Calculated properties

GeSi2O6 [C2] was studied in GGA-PBEsol, where its calculated E_gap equals 4.67 eV.
Within HSE06@PBE, weberite-type La3TaO7 is found to have a calculated E_gap of 5.37 eV. Experiment gives La3TaO7 (Cmcm) a band gap of 4.6 eV (orthorhombic weberite).
ordered Sn0.5Ge0.5S [Pmc2_1] was studied in LDA, where its calculated E_gap equals 0.84 eV.
A sheet of W2SSe3 [Pmc21] (1 layer) was studied in HSE06@PBE, where its calculated E_gap equals 2.13 eV.
Within HSE06@PBE, SnGeBi3SbTe8 [Cm] is found to have a calculated E_gap of 0.29 eV.
Within PBE0@PBE, the (010) surface of Cd2ZnSeTe2 [Imm2] (10.9 Å film) is found to have a calculated E_gap of 2.63 eV.
Within HSE06@PBE, caesium hexafluorosilicate(110) [Fm-3m] (9.4 Å film) is found to have a calculated E_gap of 8.42 eV.
An ultrathin sheet of BiSbTe3 [P2_1/m] (2 layers) was studied in HSE06@PBE, where its calculated E_gap equals 0.72 eV.
CsKS(110) [F-43m] (5.5 Å film) was studied in PBE+D3(BJ), where its calculated E_gap equals 1.73 eV.
Within r2SCAN+rVV10, a sheet of In2SeS [R3m] (1 layer) is found to have a calculated E_gap of 2.13 eV.
Within HSE06@PBE, ordered ZnS0.5Te0.5(11-20) [R3m] (6.1 Å film) is found to have a calculated E_gap of 2.58 eV. Experimentally, bulk ZnS0.5Te0.5 (alloy) has a band gap of 2.36 eV.
ordered Si1.5Ge0.5C(100) [I-4m2] (8.1 Å film) was studied in GGA-PBEsol, where its calculated E_gap equals 0.00 eV.